First-principles data

With HSE06, we obtain for a nearest-neighbor Ga_{Si}–C_{O} pair in α-quartz silicon dioxide (most favourable atomic arrangement for each defect charge) (remark: the pair may not be bound; depends on the cell's size; energies and stresses disagree on it; not checked against measurements) an Ω_rel for q = -2 with EF at the valence-band maximum of -4.8 Å³ and an Ω_rel for q = -2 with EF at the conduction-band minimum of -38.5 Å³.
Calculations on a surface Zr atom (bonded to 6 O, and to N of the adsorbate; 1.5 Å below the adsorbate-free surface's top heavy atom) beside the adsorbed product of the step O-Hf(NMe2)3* + H2O → O-Hf(NMe2)2(OH)* + HNMe2 (earlier: Hf(NMe2)4 binds at O-H and loses NMe2 as HNMe2) on hydroxylated monoclinic ZrO2 (-111) facet with 4.5 μ-OH groups per nm² (coverage = 0.75/nm2) with r2SCAN on r2SCAN+rVV10 geometries (remark: the product may have lower forms) yield a Bader atomic charge q(Zr) in the electronic ground state of 2.65 e and a Bader charge on core-ionised Zr, counting the hole's positive charge of 2.68 e.